First-principles data

Y2Ni5Si2 (#123) | r2SCAN | bulk elastic modulus 134 GPa
anatase TiO2 | GLLB-SC | electron effective mass 0.80 m₀; vs experiment: electron mass 1 m_e (anatase, approximate)
WRu2Zn (#225) | HSEsol | DOS within ~0.2 eV of EF 0.066 states/eV per atom | Voigt–Reuss–Hill shear modulus 148.1 GPa | polycrystalline Young's modulus (Hill) 382.8 GPa | elastic constant C11 479.4 GPa | elastic constant C12 222.2 GPa | elastic constant C44 162.7 GPa
Ca2NiN2 (#139) | r2SCAN | magnetic moment per atom 0.0 Bohr magnetons per atom